First-principles data

HSE06 gives an InCu2Se2S(010) slab (No. 9) (17.6 Å slab) a calculated band gap of 0.00 eV.
r²SCAN predicts that FrAsSe3 (No. 4) has a lattice parameter a of 5.048 Å, a b-axis lattice constant of 8.186 Å, a unit-cell parameter c of 8.887 Å, a theoretical density of 4.911 g/cm³, an average nearest-neighbour interatomic distance of 2.586 Å and a lattice angle β of the conventional cell of 99.92 deg.